Calculated properties

1. NiZnSn8 in C222, +0.75% biaxial strain in the (100) plane: GGA-PBE lattice constant a 6.423 Å, lattice constant b 11.97 Å, lattice constant c 6.526 Å, density 7.108 g/cm³, mean distance to the nearest neighbour 2.764 Å, shortest distance from Zn to its first shell of neighbours 2.913 Å
2. CaBi2O6 in P4_2/mnm: GGA-PBE density 6.902 g/cm³, mean distance to the nearest neighbour 2.173 Å, lattice constant a 5.092 Å, lattice constant c 10.28 Å, mean distance from the Ca site to its 6 nearest neighbours 2.307 Å
3. SrHfSe3 in Pm-3m: GGA-PBE bulk modulus 64 GPa
4. Ba6SnSiO10 in I-42m: rigid-ion Morse (force field) shear modulus (Hill average) 31.97 GPa, Young's modulus (Hill average) 80.73 GPa, elastic constant C11 87.67 GPa, elastic constant C12 31.45 GPa, elastic constant C13 44.27 GPa, elastic constant C33 98.52 GPa